Computed values

## Al3Ga3S6TeSe2 in Cm, No. 8, (001)-plane biaxial strain: +3%, cell clamped out of plane
hybrid DFT (HSE06) results
calculated smallest valence-to-conduction band gap at the same k-point: 1.634 eV
orientationally averaged effective hole mass (harmonic average): 0.856 m_0
E_strain: 11.04 meV/atom
direction-averaged in-plane stress σip (positive for tension): 2.487 GPa

## Zr2PtS6 in C2/m, No. 12, pressure: 6 GPa
HISS results
calculated smallest valence-to-conduction band gap at the same k-point: 1.648 eV
orientationally averaged effective hole mass (harmonic average): 0.431 m_0

## NbPd in P2/m
BEEF-vdW results
R at 589 nm: 62.68 %
refractive index at a wavelength of 589 nm: 2.699
k (589 nm): 3.905
refractive index at a wavelength of 193 nm: 1.072
k (193 nm): 2.530

## NbS2 (niobium disulfide) in P-6m2, No. 187
rev-vdW-DF2 results
volume: 20.7 A^3/atom

## GeSeTe, atomically thin sheet, strained +1% along both in-plane axes
DFT (PBEsol) results
mean density of states in a window of roughly ±0.2 eV centred on EF: 0.522 states/eV per atom
E_strain: 1.776 meV/atom
mean in-plane stress (σxx + σyy)/2 (negative in compression): 0.864 N/m

## Ta2Nb4As3Sb3 in Cm
DFT (r2SCAN) results
formation energy: -0.41 eV/atom

## La2ScInO6 in P21/c, No. 14
GW (G0W0@r²SCAN) results
calculated smallest valence-to-conduction band gap at the same k-point: 5.455 eV

## BaScRhO6 in P312, No. 149
DFT (PBEsol) results
volume: 15.3 A^3/atom

## Sr2RuS4 in I4/mmm, No. 139
WC results
mean density of states in a window of roughly ±0.2 eV centred on EF: 0.713 states/eV per atom

## chalcopyrite silver aluminum selenide, -1.6% uniaxial strain parallel to [110]
DFT (r2SCAN) results
median photon energy of the optical transitions: 5.859 eV
E_strain: 1.082 meV/atom
uniaxial stress σ (positive in tension): -0.871 GPa

## CrPt2Cu in P4/mmm, No. 123
DFT (r2SCAN) results
ρ: 15.19 g/cm³
mean distance to the closest neighbouring atom: 2.659 angstrom
cell parameter a: 2.765 angstrom
c: 7.229 angstrom
average distance from the Cu site to its 12 nearest neighbors: 2.692 angstrom

## Nb3VMoC5 in Cm, No. 8
DFT (r2SCAN) results
ρ: 7.566 g/cm³
mean distance to the closest neighbouring atom: 2.156 angstrom
cell parameter a: 9.827 angstrom
lattice constant b: 4.400 angstrom
c: 6.951 angstrom
β (conventional cell): 134.8 °

## filled skutterudite LaRu4Sb12
rev-vdW-DF2 results
volume: 24.9 A^3/atom

## Nb3P4 in Immm
OFR2 results
mean density of states in a window of roughly ±0.2 eV centred on EF: 0.430 states/eV per atom

## ZrWSe4 in P2/m
r²SCAN+rVV10 results
bulk modulus B: 40 GPa

## KRuAlH6 in P312, No. 149
TASK results
electron band mass: 0.88 m_0